Calculations on the initial uptake of tris(tert-butoxy)(hydroxy)silane with no inhibitor on clean (110) surface of molybdenum in comparison with amorphous SiO$_{2}$ bearing 4.1 OH per square nanometer (precursor supplied at 10 Pa) with transition-state theory on r2SCAN+rVV10 (no better than guessing on published processes) (remark: this method missed its lab check on sticking probabilities; first steps on ideal surfaces, not a film's selectivity; one patch of a glass that a learned potential made; the limits are for a further step that takes 1 s or no time; the slab has a lower form; this approach missed its lab check on selectivity) yield a lower limit of log10 of the uptake rate on Mo(110) over that on SiO2 (150 °C) of 0.0, a lower limit of log10 of the uptake rate on Mo(110) over that on SiO2 (250 °C) of 4.7, a lower limit of log10 of the uptake rate on Mo(110) over that on SiO2 (350 °C) of 5.1, a upper limit of log10 of the uptake rate on Mo(110) over that on SiO2 (150 °C) of 4.1, a upper limit of log10 of the uptake rate on Mo(110) over that on SiO2 (250 °C) of 6.1 and a upper limit of log10 of the uptake rate on Mo(110) over that on SiO2 (350 °C) of 6.9.